Compound  System  Functional  Remark  Result
OH-terminated a-MoO₃ (4.1 OH/nm²) as a model for molybdenum native oxide  reaction [C2H3O2]* + Hf(NMe2)4 → NMe2* + [C2H3O2]Hf(NMe2)3* (Hf(NMe2)4 = tetrakis(dimethylamido)hafnium) at a full inhibitor layer of acetic acid (bound by AcOH + OH* → C2H3O2* + H2O; 4.1 per nm²), 1.46 nm² periodic slab, gas held at 10 Pa  transition-state theory on optB88-vdW//r2SCAN+rVV10  not checked against measurements; a lower path may exist; from a constrained structure, not a true saddle; one patch of a glass that a learned potential made; the reference layer relaxed to a lower form; with estimated vibrations  log10 of the reverse rate constant in s⁻¹ at 250 °C 12.2
beta-silicon nitride  Y-on-Si substitution (Y_Si), lowest-energy configuration for each charge state  DFT-HSE06  not checked against measurements  change in defect formation energy at -1.5% volumetric strain under hydrostatic deformation, charge state -1, Fermi level at the VBM 420 meV; change in defect formation energy at +1.5% volumetric strain under hydrostatic deformation, charge state -1, Fermi level at the VBM -415 meV; change in defect formation energy at -2% biaxial strain in the (001) plane for charge state -1, with the Fermi level at the VBM 682 meV; change in defect formation energy at +2% biaxial strain in the (001) plane for charge state -1, with the Fermi level at the VBM -772 meV; formation energy at -1% strain under [100] uniaxial stress relative to the unstrained crystal, charge state -1, energetically most favourable orientation, Fermi level at the valence band maximum 46 meV; formation energy at +1% strain under [100] uniaxial stress relative to the unstrained crystal, charge state -1, energetically most favourable orientation, Fermi level at the valence band maximum -182 meV
amorphous SiO2 with 4.1 OH per nm²  reaction O-H* + MoO2Cl2 → O-MoO2Cl* + HCl at a full inhibitor layer of butyltrihydroxysilane (bound by Si(nBu)(OH)3 + H* → SiC4H11O2* + H2O; 2.8 per nm²), less one molecule per cell,, 1.45 nm² cell  r2SCAN+rVV10  one patch of a glass that a learned potential made; the slab has a lower form  Bader charge on the reacting O atom in the transition state -1.43 e; Bader charge on the reacting H atom in the transition state 0.51 e; Bader charge on the reacting Mo atom in the transition state 2.63 e; Bader charge on the reacting Cl atom in the transition state -0.54 e
a shorted capacitor of wurtzite Al0.67Sc0.33N (0001) between Rh(111) electrodes  8 cation planes thick, ordered alloy with zigzag chains of the rarer cation, fcc Rh strained to fit the film, abrupt single-domain model, planes counted from the interface that the polarization points away from  r2SCAN+rVV10  not checked against measurements  mean Bader charge per cation in cation plane 1 2.21 e; mean Bader charge per cation in cation plane 2 2.23 e; mean Bader charge per cation in cation plane 3 2.23 e; mean Bader charge per cation in cation plane 4 2.23 e; mean Bader charge per cation in cation plane 5 2.23 e; mean Bader charge per cation in cation plane 6 2.23 e
bare (0001)-oriented ruthenium surface  surface Ru atom (bonded to 9 Ru, and to O of the adsorbate; level with the adsorbate-free surface's top heavy atom; one of 2 alike) beside intact adsorbed CF3COOH, surface concentration Γ = 0.99 nm⁻²  PBEsol ΔSCF on r2SCAN+rVV10 geometries  its lab check passed, but had no case like this  Ru 3d5/2 BE (vs. E_F, one-point calibration to experiment) 279.83 eV; E_B(Ru 3d5/2) − E_B(substrate Ru 3d5/2) -0.16 eV
gas-phase reaction CH3CH2SH + Si(NH2)(OSiH3)3 → NH3 + Si(OSiH3)3(SCH2CH3)  second reactant: a molecular model of an amino group on oxide; surface modeled: silicon oxynitride  ωB97M-V//ωB97X-D3(BJ)  -  quantum tunnelling correction factor at 100 °C from the Eckart model for the highest transition state 1; quantum tunnelling correction factor at 200 °C from the Eckart model for the highest transition state 1; quantum tunnelling correction factor at 300 °C from the Eckart model for the highest transition state 1; quantum tunnelling correction factor at 400 °C from the Eckart model for the highest transition state 1
am-HfO₂ with a surface F concentration of 6.7 at./nm²  Cl atom (in ClMoO2; bonded to Mo) of reacted MoO2Cl2 (split into ClMoO2 (on Hf and O) and Cl (on Hf)), surface concentration Γ = 0.84 nm⁻²  r2SCAN ΔSCF on r2SCAN+rVV10 geometries  not checked against measurements; one small patch, and a learned potential made the glass; the surface is metastable, as it has a lower form; other products may be lower  Cl 2p3/2 binding energy shift relative to Cl bonded to Mo in gas-phase MoO₂Cl₂ -1.18 eV; Cl 2p3/2 initial-state shift vs. Mo-bound Cl in MoO₂Cl₂(g) 0.07 eV; screening term in ΔE_B(Cl 2p3/2) relative to Mo-bound Cl in MoO₂Cl₂(g) -1.25 eV
zinc-blende silicon carbide  F-on-C substitution (F_C), 1E20 defects/cc, defect charge +3, free-carrier scattering off  r2SCAN + T-matrix and Boltzmann transport  this method missed its lab check on dopants that give free carriers; the defect's scattering is probably a little low; rough, as a distortion around the defect is nearly unstable  lattice thermal conductivity reduction at room temperature 57 %; thermal resistivity increment ΔW (300 K) 2.6 m K/kW
a single Co adatom on Cu(100)  -  r2SCAN+rVV10  -  energy change when the adatom swaps with a surface atom -0.214 eV
the reaction Ta(CH3O)5(g) + 2/3 Si3H8(g) → TaSi2(s) + 5 CO(g) + 61/6 H2(g)  -  CCSD(T) with measured sublimation enthalpies and rev-vdW-DF2's formation energy of the solid  -  298 K reaction enthalpy 6.60 eV
the gas-phase dissociative electron attachment e⁻ + AlCl(NEt2) → Al(NEt2) + Cl⁻  -  B2GP-PLYP-D3(BJ)//ωB97X-D3(BJ)  not checked against measurements  thermochemical threshold at 0 K -0.15 eV
wurtzite AlN with Ca on 25% of the cation sites and Hf on 25% of the cation sites  stress-free, one quasi-random Al24Ca12Hf12N48 cell  DFT-r2SCAN  the same calculation in r2SCAN+rVV10 missed its lab check  optical dielectric constant normal to the c-axis 5.15; ε_zz^∞ (z ∥ c) 5.35